Computed values

compound	symmetry	functional	remark	bulk modulus [GPa]
VCo₃Ge₃Si	R3	PET-OMat-S (machine-learned potential)	-	156
MoCo₃Si₄ (molybdenum cobalt silicide)	R3	GFN1-xTB (tight binding)	-	142
BaSbAs₂	C2/m	PET-MAD-S 1.6 (machine-learned potential)	-	33
intermetallic Ta₈Nb₂MnMo	I4/mmm	SevenNet-0 (machine-learned potential)	-	213
InGa₃As₃Sb	P3m1	GGA-PBEsol	-	59
intermetallic FeIrNi₆	P4/mmm	r²SCAN	doubtful	224
Y₂CrTeO₈	Cmmm	PET-OMat-S (machine-learned potential)	-	148
CsGeO6Cl	P312	r²SCAN	-	70
intermetallic AlCu₁₁	C2/m	r²SCAN	-	159
intermetallic ScTaPd₆	Amm2	PET-OMat-S (machine-learned potential)	-	162
intermetallic ZrPd₃	Pm3̄m	r²SCAN	-	188
intermetallic AuAgZn₂	Fm3̄m	HSE12	-	113
SrRu₂S₆ (strontium ruthenium sulfide)	P3̄1m	PET-OMAD-S (machine-learned potential)	-	94
MgCdZn₄Se₆ (magnesium cadmium zinc selenide)	P3m1	GGA-PBEsol	-	59
intermetallic YAu	Cmcm	GGA-PBEsol	-	92
ZrRu7	Fm-3m	GGA-PBEsol	-	294